First-principles data

We ran r²SCAN on r²SCAN+rVV10 geometries on a Si atom (in ClHSi; bonded to H and Cl, and to N of the surface) of the adsorbed product of the step N-SiH2Cl* + H → N-SiHCl* + H2 (earlier: SiH2Cl2 binds at N-H and loses Cl as HCl) on β-Si3N4(0001) with 6.0 NH2 and 6.0 NH per nm² (coverage 0.67 per nm²) (remark: the product may have lower forms; less sure, as electrons probably drifted into a level that the hole pulls down) and found that its Bader atomic charge q(Si) in the core-hole final state, hole charge counted is 1.71 e, its μ$_{spin}$(Si) with the core hole is 0.19 μB and its adsorbate's uptake of Bader electrons in response to core ionisation (overstates the charge transfer) is 0.66.
When a C-for-O substitution complexed with a Ge-for-Si substitution (C$_{O}$–Ge$_{Si}$) in alpha-quartz SiO$_{2}$ (P3$_{2}$21) (charge -2) is calculated with r2SCAN, the Q_Si (Bader, single atom at r = 0.9 Å from the defect centre) is 3.15 e, the Q_O (Bader, single atom at r = 1.8 Å from the defect centre) is -1.64 e, the Q_O (Bader, single atom at r = 2.1 Å from the defect centre) is -1.63 e, the Q_O (Bader, single atom at r = 2.3 Å from the defect centre) is -1.63 e, the Q_Si (Bader, single atom at r = 2.7 Å from the defect centre) is 3.14 e and the Q_O (Bader, single atom at r = 2.8 Å from the defect centre) is -1.50 e.
We ran r²SCAN on r²SCAN+rVV10 geometries on a surface Si atom (bonded to F and 2 Si, and to C of the adsorbate; 1.4 Å below the adsorbate-free surface's top heavy atom) beside reacted CoCp(CO)2 (inserted into a surface Si-Si bond) on Si(100)-(2×1) with two F atoms per dimer, one at each end (coverage 0.85 per nm²) (remark: other products may be lower) and found that its Bader charge on Si in the ground state is 1.55 e and its Bader atomic charge q(Si) in the core-hole final state, hole charge counted is 0.47 e.